Computed values

Q: What does PBEsol give for Cd<sub>7</sub>Se<sub>2</sub>Te<sub>5</sub> (C2/m)?
A: The Debye temperature from elastic constants is 207.7 K.

Q: What does SG4 give for MoNZr (P4/nmm) (remark: without LO-TO splitting)?
A: The top zone-centre optical mode is 567 1/cm.

Task: estimate the PET-MAD-S 1.6+D3(BJ) (machine-learned potential) result for FPS<sub>3</sub>Se<sub>2</sub> (P1).
Answer: enthalpy of formation -0.45 eV/atom

Task: estimate the vdW-DF3-opt2 result for Br<sub>4</sub>Cu<sub>2</sub>KLi (I222).
Answer: harmonic average of the effective mass of holes over crystal directions 0.966 m_0